- monoclinic TaGaBaO5 (No. 15): DFT (r2SCAN) mean electronic relative permittivity 4.007, long-wavelength refractive index (mean over directions) 2.002
- rhombohedral ZnO (No. 160), uniaxial [0001] strain of +1.5%: PBEsol+D3(BJ) energy relative to the unstrained cell 0.598 meV/atom, uniaxial stress, positive in tension 1.561 GPa
- tetragonal InRh2Mg (No. 123): DFT-PBEsol bulk modulus 156 GPa
- rhombohedral GdKTe2 (No. 166), uniaxial [0001] strain of +0.8%: DFT-PBEsol (remark: without LO-TO splitting) highest zone-center phonon frequency 146 cm-1
- As2SSe2 (R-3m), -2.25% biaxial strain in the (0001) plane: PBE0-1/3 calculated smallest direct gap 1.830 eV
- trigonal GaGeSb (No. 164): hybrid DFT (HSE06) elastic constant C33 124.1 GPa, elastic constant C44 34.41 GPa, Poisson's ratio (Hill average) 0.229, Vickers hardness (empirical estimate) 5.605 GPa, longitudinal speed of sound in a polycrystal 4.422 km/s, transverse speed of sound in a polycrystal 2.623 km/s
- SeO2 (Pmc21), +3% uniaxial strain along [010]: rVV10 (remark: doubtful: it relaxed to a cell whose proportions differ from the given one's by over 8%; without LO-TO splitting) highest zone-center phonon frequency 853 cm-1
- rhombohedral Al2BaB2O7 (No. 155): DFT-PBEsol static dielectric constant 6
- Co2ZnSn (Fm-3m): DFT (r2SCAN) net magnetic moment 0.3 μB/atom
- tetragonal In4SbAsBi2 (No. 82): DFT (r2SCAN) lowest optical phonon at the zone centre (negative if imaginary) 31.62 cm⁻¹
- rhombohedral MoGeO2 (No. 166), uniaxial [11-20] strain of -1%: hybrid DFT (HSE06) (remark: without LO-TO splitting) highest zone-center phonon frequency 600 cm-1
- orthorhombic CdLi2GeSe2Te2 (No. 42): DFT-PBEsol shear modulus (Hill average) 11.76 GPa, Young's modulus (Hill average) 31.41 GPa, Poisson's ratio (Hill average) 0.336, longitudinal speed of sound in a polycrystal 3.173 km/s, transverse speed of sound in a polycrystal 1.579 km/s